Computed values

H-type La₂Si₂O₇ (space group P1̄), neutral V_La center (site 1 of 4), 44 atoms per supercell; GGA-PBEsol; net μ_spin per cell: 3 μ_B; maximum spin magnetic moment on a single atom: 0.451 μ_B